When Rb4MgF6 (space group R-3c) is calculated with r²SCAN, the Rb phonon band center is 88 1/cm, the Mg phonon band center is 335 1/cm and the F phonon band center is 231 1/cm.
We ran r2SCAN+U and HSE06 on the zirconium vanadium oxide ZrV₃O₉ (space group Cc, No. 9) and found that its elastic stiffness constant C46 is 0.6 GPa.
We ran r²SCAN on monoclinic Nb6C5 (space group C2/m) (at 300 K) (remark: metallic, and in good metals electrons carry most of the heat; the lattice part leaves out scattering by electrons, so may be too high) and found that its κe (Wiedemann–Franz, 300 K) is 21 W/(m·K), its a-axis phonon thermal conductivity κph is 59 W/(m·K), its lattice thermal conductivity along the b axis is 50 W/(m·K) and its lattice thermal conductivity along the c axis is 60 W/(m·K).
When mobile electrons in strontium lanthanum tantalum oxide Sr₂LaTaO₆ (space group P2₁/c, No. 14) is calculated with r2SCAN + SOC, the peak thermoelectric power factor per relaxation time at 300 K is 14 ×10¹⁰ W/(m K² s), the peak thermoelectric power factor per relaxation time at 600 K is 33 ×10¹⁰ W/(m K² s) and the peak thermoelectric power factor per relaxation time at 900 K is 46 ×10¹⁰ W/(m K² s).